We ran r²SCAN on Hf2CoIr2NiAl2 (space group P-4m2) and found that its DOS within ~0.2 eV of E<sub>F</sub> is 0.414 states/eV per atom, its spin polarisation of the electronic states near the Fermi level is 32.89 %, its Voigt–Reuss–Hill shear modulus is 73.77 GPa, its aggregate Young's modulus Y (VRH) is 197.0 GPa, its C<sub>11</sub> is 318.4 GPa and its C<sub>12</sub> is 113.7 GPa.

We ran HSE on AlAsSSe<sub>3</sub> (space group P1, No. 1) and found that its V/N is 27.6 Å^3/atom.

We ran PET-OMAD-S (machine-learned potential) on beta-Sn (space group I41/amd) (+6.75% shear strain between [110] and [001]) and found that its strain energy E<sub>s</sub> is 6.178 meV/atom and its shear component of the stress tensor is 1.077 GPa.

When H<sub>5</sub>NCl<sub>2</sub> (space group Imm2, No. 44) is calculated with HSE06+D3(BJ), the theoretical VBM–CBM gap is 6.87 eV.

We ran HISS on Ca4SbBr5 (space group C2/m) (-1.5% uniaxial strain along [010]) and found that its theoretical VBM–CBM gap is 2.25 eV.

When Sr<sub>3</sub>NiNb<sub>2</sub>O<sub>9</sub> (strontium nickel niobium oxide) (space group P-3m1, No. 164) is calculated with r²SCAN, the V/N is 12.7 Å^3/atom.

We ran GGA-PBEsol on SnSb<sub>2</sub>Se<sub>2</sub>Te<sub>2</sub> (space group I-4m2, No. 119) and found that its theoretical VBM–CBM gap is 0.00 eV.

We ran r²SCAN+rVV10 on CrAsS<sub>4</sub> (space group C2/m, No. 12) (initialized in form 1 of C2/m) and found that its magnetic moment is 0.50 μ_B/atom.

We ran r²SCAN on Ru<sub>2</sub>RhAl intermetallic (space group P4/mmm, No. 123) and found that its theoretical density is 10.05 g/cm^3, its average nearest-neighbor distance ⟨d<sub>NN</sub>⟩ is 2.614 Å, its lattice parameter along the a axis is 4.358 Å, its c-axis lattice parameter is 2.889 Å and its average distance from the Rh site to its 8 nearest neighbors is 2.614 Å.

When C<sub>20</sub>H<sub>10</sub>N<sub>2</sub> (space group P-1, No. 2) is calculated with PBEsol+D3 (remark: doubtful), the conduction-band effective mass is 2.87 m0.

We ran optB86b-vdW on Fe3CoMnNi (space group P4mm) (-0.8% biaxial strain in the (001) plane) and found that its DOS within ~0.2 eV of E<sub>F</sub> is 1.392 states/eV per atom, its spin polarisation of the electronic states near the Fermi level is -27.07 % and its largest single-site spin moment (m<sub>max</sub>) is 2.667 μ_B.

When MgGaAlSe2STe (space group P1) is calculated with r²SCAN, the formation enthalpy is -0.98 eV per atom.